Computed values

cubic CdSe in F-43m, tensile loading in the [100] direction, uniaxial stress state by DFT (r2SCAN) => Cd-Se bond length (most elongated bond of this type) under a tensile strain of 0% 2.654 angstrom, Cd-Se bond length (most elongated bond of this type) under a tensile strain of 1% 2.656 angstrom, Cd-Se bond length (most elongated bond of this type) under a tensile strain of 2.5% 2.658 angstrom, Cd-Se bond length (most elongated bond of this type) under a tensile strain of 5% 2.664 angstrom, Cd-Se bond length (most elongated bond of this type) under a tensile strain of 7.5% 2.670 angstrom, Cd-Se bond length (most elongated bond of this type) under a tensile strain of 10% 2.678 angstrom